Computed values

compound	system	theory	remark	activation barrier (from the adsorbed state) [eV]	transition-state energy (relative to the separated reactants) [eV]	reverse barrier [eV]	overall barrier (largest rise from any state to a later one) [eV]
dehydroxylated α-quartz SiO$_{2}$(0001) with siloxane bridges	etch step (*O)3SiF + H2O(g) → (*O)2SiF(OH) + *OH (H2O breaking the Si-O back bond; once the site has reacted with 1 HF), periodic slab with a lateral area of 1.44 nm²	HSE06-D3(BJ)//r²SCAN+rVV10 with a CCSD(T) cluster correction	r2SCAN+rVV10 missed its lab check on barriers	1.52	1.28	1.08	1.52